Calculations on Hf_Si in ScSi(010) (Sc-terminated, site depth 0.4 Å) (axes c < a < b) with rev-vdW-DF2 (remark: run without spin, though it may be magnetic) yield a height of Hf above the clean surface's top atoms of 0.26 Å, a displacement of Hf from the lattice site of 0.65 Å, a distance from Hf to the nearest Si of 2.76 Å, a distance from Hf to the nearest Sc of 2.83 Å, a Bader charge of Hf of -0.24 e and a largest displacement of a host atom of 0.20 Å.